First-principles data

Crystal, Space group, Theory, Remark, Result
BaSrRhO3, C2/m, r2SCAN, "may be too low, without LO-TO splitting", highest phonon frequency 662 cm-1
Au2V, Immm, r2SCAN, -, highest phonon frequency 227 cm-1; mean phonon frequency 130 cm-1; Debye temperature of the mean phonon frequency 250 K; widest phonon gap 34 cm-1; zero point energy 24.2 meV/atom; isochoric specific heat at 298 K 0.162 J/(g K)
SbSe2, C2/m, r²SCAN+rVV10, -, highest phonon frequency 264 cm-1; mean phonon frequency 121 cm-1; Debye temperature of the mean phonon frequency 232 K; widest phonon gap 22 cm-1; zero point energy 22.5 meV/atom; isochoric specific heat at 298 K 0.258 J/(g K)
NaSbO2, C2/c, r2SCAN, -, highest phonon frequency 661 cm-1; highest longitudinal phonon frequency at gamma 661 cm-1; mean phonon frequency 271 cm-1; Debye temperature of the mean phonon frequency 520 K; widest phonon gap 13 cm-1; zero point energy 50.5 meV/atom
CaScRuO6, P-31c, r2SCAN, "may be too low, without LO-TO splitting", highest phonon frequency 723 cm-1
CaSn2S5, Pmmn, r²SCAN+rVV10, -, highest phonon frequency 427 cm-1; highest longitudinal phonon frequency at gamma 427 cm-1
W2ZnLi2O8, P-1, r2SCAN, -, highest phonon frequency 964 cm-1; highest longitudinal phonon frequency at gamma 964 cm-1; mean phonon frequency 389 cm-1; Debye temperature of the mean phonon frequency 746 K; widest phonon gap 12 cm-1; zero point energy 72.3 meV/atom
Ho(OH)2Cl, P21/m, r²SCAN+rVV10, -, highest phonon frequency 3721 cm-1; highest longitudinal phonon frequency at gamma 3721 cm-1; mean phonon frequency 744 cm-1; Debye temperature of the mean phonon frequency 1427 K; widest phonon gap 2815 cm-1; zero point energy 138.4 meV/atom
InNi2La, Pmma, r2SCAN, -, highest phonon frequency 232 cm-1; mean phonon frequency 128 cm-1; Debye temperature of the mean phonon frequency 245 K; widest phonon gap 0 cm-1; zero point energy 23.8 meV/atom; isochoric specific heat at 298 K 0.259 J/(g K)
KHg(CN)2I, Cmcm, r²SCAN+rVV10, -, highest phonon frequency 2241 cm-1; mean phonon frequency 366 cm-1; Debye temperature of the mean phonon frequency 702 K; widest phonon gap 1802 cm-1; zero point energy 68.1 meV/atom; isochoric specific heat at 298 K 0.348 J/(g K)
MgGa2Te4, I-42m, r²SCAN+rVV10, -, highest phonon frequency 273 cm-1; highest longitudinal phonon frequency at gamma 273 cm-1; mean phonon frequency 137 cm-1; Debye temperature of the mean phonon frequency 263 K; widest phonon gap 38 cm-1; zero point energy 25.5 meV/atom
Sr2LiSiO4F, P2_1/m, r2SCAN, -, highest phonon frequency 1054 cm-1; highest longitudinal phonon frequency at gamma 1054 cm-1; mean phonon frequency 362 cm-1; Debye temperature of the mean phonon frequency 695 K; widest phonon gap 292 cm-1; zero point energy 67.3 meV/atom
MgHgSe2, Cm, r²SCAN+rVV10, -, highest phonon frequency 304 cm-1; highest longitudinal phonon frequency at gamma 304 cm-1; mean phonon frequency 140 cm-1; Debye temperature of the mean phonon frequency 268 K; widest phonon gap 0 cm-1; zero point energy 26.0 meV/atom
ZrCa2O4, Pbam, r2SCAN, -, highest phonon frequency 658 cm-1; highest longitudinal phonon frequency at gamma 658 cm-1; mean phonon frequency 329 cm-1; Debye temperature of the mean phonon frequency 631 K; widest phonon gap 0 cm-1; zero point energy 61.1 meV/atom
Ga4Al2O9, P-3c1, r2SCAN, -, highest phonon frequency 780 cm-1; highest longitudinal phonon frequency at gamma 780 cm-1; mean phonon frequency 424 cm-1; Debye temperature of the mean phonon frequency 813 K; widest phonon gap 0 cm-1; zero point energy 78.8 meV/atom
BaLaTe4, C2/m, r²SCAN+rVV10, -, highest phonon frequency 182 cm-1; mean phonon frequency 88 cm-1; Debye temperature of the mean phonon frequency 168 K; widest phonon gap 32 cm-1; zero point energy 16.3 meV/atom; isochoric specific heat at 298 K 0.187 J/(g K)
VNa3OS3, Cmc2_1, r2SCAN, -, highest phonon frequency 917 cm-1; highest longitudinal phonon frequency at gamma 917 cm-1; mean phonon frequency 234 cm-1; Debye temperature of the mean phonon frequency 449 K; widest phonon gap 351 cm-1; zero point energy 43.6 meV/atom
full-Heusler SnTiRu2, -, r2SCAN, "may be too low, without LO-TO splitting", highest phonon frequency 325 cm-1
orthorhombic In2Ba2O5, -, r2SCAN, -, highest phonon frequency 643 cm-1; mean phonon frequency 255 cm-1; Debye temperature of the mean phonon frequency 488 K; widest phonon gap 17 cm-1; zero point energy 47.4 meV/atom; isochoric specific heat at 298 K 0.329 J/(g K)
monoclinic Cr3Se4, -, r2SCAN, -, highest phonon frequency 280 cm-1; mean phonon frequency 169 cm-1; Debye temperature of the mean phonon frequency 324 K; widest phonon gap 0 cm-1; zero point energy 31.4 meV/atom; isochoric specific heat at 298 K 0.348 J/(g K)
SrCaVF6, P-31c, r²SCAN+U, -, highest phonon frequency 492 cm-1; highest longitudinal phonon frequency at gamma 492 cm-1; mean phonon frequency 244 cm-1; Debye temperature of the mean phonon frequency 468 K; widest phonon gap 26 cm-1; zero point energy 45.4 meV/atom
ordered Ba0.2Ca0.8Te, C2/m, r²SCAN+rVV10, -, highest phonon frequency 214 cm-1; highest longitudinal phonon frequency at gamma 213 cm-1; mean phonon frequency 115 cm-1; Debye temperature of the mean phonon frequency 222 K; widest phonon gap 0 cm-1; zero point energy 21.5 meV/atom
La2Br5, P2_1/m, r²SCAN+rVV10, -, highest phonon frequency 192 cm-1; highest longitudinal phonon frequency at gamma 183 cm-1; mean phonon frequency 107 cm-1; Debye temperature of the mean phonon frequency 206 K; widest phonon gap 0 cm-1; zero point energy 19.9 meV/atom
Sr2SmSbO6, P21/c, r2SCAN, -, highest phonon frequency 729 cm-1; mean phonon frequency 303 cm-1; Debye temperature of the mean phonon frequency 582 K; widest phonon gap 64 cm-1; zero point energy 56.4 meV/atom; isochoric specific heat at 298 K 0.373 J/(g K)
CdZnSeS, R3m, r2SCAN, -, highest phonon frequency 303 cm-1; highest longitudinal phonon frequency at gamma 303 cm-1; mean phonon frequency 159 cm-1; Debye temperature of the mean phonon frequency 305 K; widest phonon gap 10 cm-1; zero point energy 29.5 meV/atom
NiNbB2, Pnma, r2SCAN, -, highest phonon frequency 753 cm-1; mean phonon frequency 404 cm-1; Debye temperature of the mean phonon frequency 775 K; widest phonon gap 105 cm-1; zero point energy 75.2 meV/atom; isochoric specific heat at 298 K 0.415 J/(g K)
GaSO4F, P-1, r2SCAN, -, highest phonon frequency 1269 cm-1; highest longitudinal phonon frequency at gamma 1269 cm-1; mean phonon frequency 491 cm-1; Debye temperature of the mean phonon frequency 941 K; widest phonon gap 374 cm-1; zero point energy 91.3 meV/atom
AlAgS2, Pna2_1, r2SCAN, -, highest phonon frequency 496 cm-1; highest longitudinal phonon frequency at gamma 496 cm-1; mean phonon frequency 230 cm-1; Debye temperature of the mean phonon frequency 441 K; widest phonon gap 39 cm-1; zero point energy 42.7 meV/atom
CdNi4Dy, F-43m, r2SCAN, -, highest phonon frequency 299 cm-1; mean phonon frequency 162 cm-1; Debye temperature of the mean phonon frequency 312 K; widest phonon gap 12 cm-1; zero point energy 30.2 meV/atom; isochoric specific heat at 298 K 0.278 J/(g K)
Ag2CdSiSe2S2, Fmm2, r2SCAN, -, highest phonon frequency 498 cm-1; highest longitudinal phonon frequency at gamma 498 cm-1; mean phonon frequency 176 cm-1; Debye temperature of the mean phonon frequency 337 K; widest phonon gap 73 cm-1; zero point energy 32.6 meV/atom
BaSrSi4, Pnma, r2SCAN, -, highest phonon frequency 507 cm-1; mean phonon frequency 193 cm-1; Debye temperature of the mean phonon frequency 370 K; widest phonon gap 120 cm-1; zero point energy 35.9 meV/atom; isochoric specific heat at 298 K 0.402 J/(g K)
TaMnLaSrO6, Pc, r²SCAN+U, -, highest phonon frequency 759 cm-1; highest longitudinal phonon frequency at gamma 759 cm-1; mean phonon frequency 300 cm-1; Debye temperature of the mean phonon frequency 576 K; widest phonon gap 74 cm-1; zero point energy 55.9 meV/atom